formula	symmetry	case	functional	remark	result
ordered Ta7W0.5Mo0.5	P4/mmm, No. 123	neutral antisite W on the Ta sublattice (W_{Ta}) (site 4 of 5), 32-atom cell	HSE06 hybrid DFT	-	density of states within about 0.4 eV of the Fermi level 0.970 states/eV per atom
Hf3NiGe2	Pnma, No. 62	-	GGA-PBEsol	-	volume 17.3 Å³ per atom
Pt3Al	I4/mcm	Ge substituting for Pt (site 1 of 2), 16.7% Ge	r²SCAN+rVV10	-	density of states within about 0.4 eV of the Fermi level 0.429 states/eV per atom
MgTaIr2	P4/mmm	-	optB86b-vdW	doubtful: it includes the strain energy of another functional's geometry	energy of formation -0.56 eV per atom
SrIr4Ga2Ge4	I-42m	(001) surface, 4.5 Å film	r2SCAN meta-GGA	-	density of states within about 0.2 eV of the Fermi level 0.832 states/eV per atom
(100) Pt2PdNi6 surface	P4_2/mnm, No. 136	3.8 Å film	r2SCAN meta-GGA	-	net moment 0.76 μB per atom
ordered Ga0.125Al0.875P0.375As0.625	Pm, No. 6	substitutional Zn on the Al site (Zn_{Al}) (site 6 of 7), 1 in 14	HSE06 hybrid DFT	doubtful: the run may have ended in a false, metastable or unconverged electronic or spin state	theoretical widest gap near the Fermi level 1.674 eV
Nb5WC2N4	Imm2, No. 44	substitutional Ta on the Nb site (Ta_{Nb}) (site 1 of 3), 1 in 10	r2SCAN meta-GGA	-	density of states within about 0.4 eV of the Fermi level 0.311 states/eV per atom
HfZrCrMn3	R3m, No. 160	-	DFT-LDA	doubtful: it includes the strain energy of another functional's geometry	energy of mixing from Zr2CrMn3 and Hf2CrMn3 in the R-3m structure 0.895 meV/atom
ordered HfS1.5Se0.5	P-3m1, No. 164	-	r²SCAN+D3(BJ)	-	volume 23.0 Å³ per atom
brownmillerite-type dicalcium aluminate	-	substitutional Cd on the Al site (Cd_{Al}) (4-fold site), 1 in 8	HSE06 hybrid DFT	-	substitution energy 8.07 eV
La3Y2ScTe6	C2/m	neutral Te vacancy (next to 3 La, 1 Sc and 2 Y), 36-atom cell, from the pure elements	GGA-PBEsol	-	defect formation energy 3.75 eV
(11-20) Y3C2 surface	P-3m1, No. 164	5.4 Å film	r2SCAN meta-GGA	-	theoretical band gap 0.00 eV
Zr4Ru7Ge6	Im-3m	Si substituting for Ge, 1 in 12	HISS	-	density of states within about 0.4 eV of the Fermi level 0.120 states/eV per atom
RhZn2Ga	P63/mmc	(0001) surface, 15.8 Å film	GGA-PBEsol	-	surface energy 1.20 J/m²
FrAuSe	Cmcm, No. 63	-	TM	doubtful: it includes the strain energy of another functional's geometry	energy of formation -0.64 eV per atom